First-principles data

transition-state theory on optB88-vdW//r2SCAN+rVV10 predicts that RuO4 adsorbed on a full inhibitor layer of acetic acid (bound by AcOH + NH2* → C2H3O2* + NH3; 4.3 per nm²) on amorphous Si3N4, surface groups: 4.3 NH2/nm² + 4.3 NH/nm² (1.16 nm² supercell) (remark: not checked against measurements; one patch of a glass that a learned potential made; the slab has a lower form; with estimated vibrations) has a Arrhenius activation energy of molecular desorption (250 °C) of 0.61 eV, a log10 of the rate constant of molecular desorption in s⁻¹ (150 °C) of 8.1, a log10 of the rate constant of molecular desorption in s⁻¹ (250 °C) of 9.5 and a log10 of the rate constant of molecular desorption in s⁻¹ (350 °C) of 10.5.
HSE gives Al on W's site in a stack of orthorhombic Hf0.5Zr0.5O2 between W(001) electrodes with 6.0 more O per nm² (in the electrode's outer plane at interface 1, at a site bonded to 2 O + 6 W, 7.5×10¹³ per cm²) (remark: one site in one model; only its sign was checked against measurements) a shift of the electron barrier (positive if the effective work function rises) of -0.17 eV.